Calculated properties

compound, space group, system, functional, result, measured
AlNiCoMn, "P4mm, tetragonal", -, DFT-PBE, electronic density of states near the Fermi level (within about 0.2 eV) 0.482 states/eV per atom; spin polarisation in the vicinity of the Fermi level 31.69 %; largest local spin magnetic moment μ_spin 3.089 Bohr magnetons, -
B2 CoAl, Pm-3m, at 15 GPa, revPBE, theoretical band gap E_g 0.0 eV, "CoAl (Pm-3m) at ambient pressure: band gap 0 eV (metallic, no gap)"